compound  symmetry  case  functional  remark  result
cubic In3As5O12  I-43m, cubic  -  r²SCAN  -  net spin moment 0.00 μ_B/atom
orthorhombic Ga4As2O9  Pbam, orthorhombic  N incorporated on the O sublattice (NO)  the study of a defect (r2SCAN, against HSE06's band edges, with one trapped carrier's self-interaction removed)  -  defect formation energy for a midgap Fermi level, minimized over the allowed atomic chemical potentials 2.33 eV
Mg4Al6Te13  I-43m  -  r2SCAN+rVV10  -  formation energy -0.57 eV/atom
rhombohedral Co9Sn4Ge7  R-3m, rhombohedral  -  r²SCAN  -  formation energy 0.03 eV/atom
hexagonal Pt2Ge (20-23)  P63/mmc, hexagonal  -  r²SCAN  perhaps lowered by a distortion  surface energy σ 1.26 J m⁻²
triclinic Cs5Ge3  P1, triclinic  -  r²SCAN  -  formation energy -0.21 eV/atom
monoclinic LaLu3Cr6O24  C2, monoclinic  -  r²SCAN  without LO-TO splitting  ω_max(Γ) 1022 1/cm
trigonal ordered Sr2Ca3O13P3  P-3, trigonal  -  HSE06  -  calculated minimum direct energy gap 4.87 eV; calculated E_gap with SO coupling 4.86 eV
Ba2Ge  Fm-3m  -  r²SCAN  -  formation energy -0.60 eV/atom
Cs6PtGa4S10  C2/m  (31-1) surface  r²SCAN  perhaps lowered by a distortion  surface energy σ 0.22 J m⁻²
triclinic Ti5N4  P-1, triclinic  -  r²SCAN  -  K0 237 GPa
BiTeSe  C2/m  (20-1) surface  r2SCAN+rVV10  -  surface energy σ 0.21 J m⁻²